Zr3Al2 (space group P42/mnm, tetragonal) by r2SCAN+rVV10//rev-vdW-DF2 (remark: only collinear orders in a small cell were searched) => net magnetic moment per formula unit 0.22 μB, largest atomic moment 0.12 μB
Magnéli phase Ti6O11 (space group P-1, triclinic) by optB88-vdW//rev-vdW-DF2 (remark: has imaginary modes; open d shells are described poorly without a U; only collinear orders in a small cell were searched) => net magnetic moment per formula unit 0.82 μB, largest atomic moment 0.26 μB
Sc7Cl10 (space group C2/m, monoclinic) by RPBE//rev-vdW-DF2 (remark: has imaginary modes; open d shells are described poorly without a U; only collinear orders in a small cell were searched) => net magnetic moment per formula unit 0.12 μB, largest atomic moment 0.12 μB
MoF3 (space group R-3c, rhombohedral) by rev-vdW-DF2 (remark: has imaginary modes; open d shells are described poorly without a U; only collinear orders in a small cell were searched) => net magnetic moment per formula unit 0.00 μB, largest atomic moment 2.36 μB; vs experiment: ordered moment 3 μB (rhombohedral VF3 type, for Mo, approximate, neutron diffraction)